Simulation summary

PET-MAD-S 1.6 (machine-learned potential) predicts that an isolated sheet of Ti2STe2Se (remark: doubtful: the cell and its end members may not have kept one structure) has an alloy formation energy referenced to the corresponding Ti2SSe3 and Ti2STe3 sheets of 0.505 meV per atom.